Y4C4IBr3, 2D slab
functional: PET-OMAD-S (machine-learned potential)
formation energy per atom: -1.15 eV/atom

Cd4TeSe2S in P-42m
functional: r²SCAN
formation energy per atom: -0.70 eV/atom